Computed values

Formula, Space group, System, Functional, Remark, Result
TiNi2Te3, P21/m, -, SevenNet-l3i5 (machine-learned potential), doubtful: it includes the strain energy of another functional's geometry, formation energy -0.50 eV/atom
Ba2CuAuO4, P4/mmm, "neutral Cu vacancy, 32-atom cell", HSE12s, doubtful, net magnetic moment of the simulation cell (spin only) 5 Bohr magnetons